First-principles data

Cu3SnO5 [P21] by r²SCAN+rVV10 -> density 6.73 g/cm³, energy above competing phases 37 meV/atom, cohesive energy 4.49 eV/atom
YbMg11Ni4O16 [I4/mmm] by r2SCAN meta-GGA -> density 5.06 g/cm³, energy above competing phases 64 meV/atom, cohesive energy 5.17 eV/atom, states at Fermi level 0.26 per eV per atom
Y2CoTi2N5 [C2/m] by r2SCAN meta-GGA -> density 5.32 g/cm³, energy above competing phases 262 meV/atom, cohesive energy 5.96 eV/atom, states at Fermi level 0.12 per eV per atom
BiAl3O6 [P21/c] by r²SCAN+rVV10 -> density 6.22 g/cm³, cohesive energy 5.93 eV/atom
Ca3RuCu2 [P63/mcm] by r2SCAN meta-GGA -> density 3.97 g/cm³, energy above competing phases 125 meV/atom, cohesive energy 3.34 eV/atom, states at Fermi level 0.47 per eV per atom
Ta3CoB4 [C2/m] by r2SCAN meta-GGA -> density 12.91 g/cm³, energy above competing phases 38 meV/atom, cohesive energy 7.39 eV/atom, states at Fermi level 0.29 per eV per atom
TaPtTe3 [C2/m] by r²SCAN+rVV10 -> density 9.25 g/cm³, energy above competing phases 45 meV/atom, cohesive energy 4.82 eV/atom, states at Fermi level 0.17 per eV per atom
NaPdZn [Pnma] by r2SCAN meta-GGA -> density 5.80 g/cm³, energy above competing phases 148 meV/atom, cohesive energy 2.46 eV/atom, states at Fermi level 0.33 per eV per atom